First-principles data

crystal & system & functional & remark & result \\
\hline
hydroxylated α-cristobalite SiO$_2$(101) (single silanols, 4.9 OH/nm²) & Zr atom (in Cl3Zr; bonded to 3 Cl, and to 2 O of the surface) of the adsorbed product of the step O-SiMe3* + ZrCl4 → O-ZrCl3* + SiMe3Cl (earlier: SiMe3(NMe2) binds at O-H and loses NMe2 as HNMe2), adsorbed at an areal density of 0.61/nm² & HSE06 ΔSCF on r²SCAN+rVV10 geometries & not checked against measurements; the product may have lower forms; less sure for a transition metal in a compound & core-level Zr 3d5/2 binding-energy shift (relative to Zr bonded to 4 Cl in gaseous ZrCl4) -0.85 eV \\
hydroxylated monoclinic ZrO$_2$(-111) surface (4.5 bridging OH/nm²) & Zr atom (in C2H7NOZr; bonded to O and N, and to 3 O of the surface) of the adsorbed product of the step (O)2Zr(NMe2)2* + H2O → (O)2Zr(NMe2)(OH)* + HNMe2 (earlier: Zr(NMe2)4 binds at O-H and loses NMe2 as HNMe2, then the grafted group loses NMe2 as HNMe2 to another O-H), adsorbed at an areal density of 0.75/nm² & r²SCAN ΔSCF on r²SCAN+rVV10 geometries & not checked against measurements; the product may have lower forms; less sure for a transition metal in a compound & core-level Zr 3d5/2 binding-energy shift (relative to Zr bonded to 4 N in gaseous Zr(NMe2)4) 0.54 eV; initial-state part of the Zr 3d5/2 shift (relative to Zr bonded to 4 N in gaseous Zr(NMe2)4) 1.03 eV; final-state (screening) part of the Zr 3d5/2 shift (relative to Zr bonded to 4 N in gaseous Zr(NMe2)4) -0.49 eV \\
hydroxyl-terminated α-Al$_2$O$_3$(0001) at a bridging OH coverage of 15.3 nm⁻² & Zr atom (bonded to 4 F, and to 3 O of the surface) of intact adsorbed ZrF4, adsorbed at an areal density of 0.73/nm² & HSE06 ΔSCF on r²SCAN+rVV10 geometries & not checked against measurements; less sure for a transition metal in a compound & core-level Zr 3d5/2 binding-energy shift (relative to Zr bonded to 4 F in gaseous ZrF4) -4.22 eV \\
bare Si(100), with buckled dimers (p(2×2)) & Zr atom (bonded to 3 N and 5 C, and to Si of the surface) of intact adsorbed ZrCp(NMe2)3, coverage 0.85 per nm² & r²SCAN ΔSCF on r²SCAN+rVV10 geometries & not checked against measurements; partly dissociated, with a bond stretched by over 18%; less sure, as electrons probably drifted into a level that the hole pulls down; less sure for a transition metal in a compound & core-level Zr 3d5/2 binding-energy shift (relative to Zr bonded to 3 N and 5 C in gaseous ZrCp(NMe2)3) 0.86 eV; final-state (screening) part of the Zr 3d5/2 shift (relative to Zr bonded to 3 N and 5 C in gaseous ZrCp(NMe2)3) -2.18 eV \\